First-principles data

DD-RSH-CAM predicts that the Ta_Zr defect in zircon (ZrSiO4) has a d_min(Ta–O), q = +1 of 2.05 Å, an off-centre displacement of the Ta atom at charge +1 of 0.00 Å, a d_min(Ta–O), q = 0 of 2.14 Å, an off-centre displacement of the Ta atom at charge 0 of 0.00 Å, a d_min(Ta–O), q = -1 of 2.13 Å and an off-centre displacement of the Ta atom at charge -1 of 0.19 Å. DD-RSH-CAM predicts that the Ta_i defect in magnesium aluminate spinel has a d_min(Ta–O), q = -1 of 1.87 Å, a d_min(Ta–O), q = -2 of 1.99 Å and a d_min(Ta–O), q = -3 of 2.20 Å.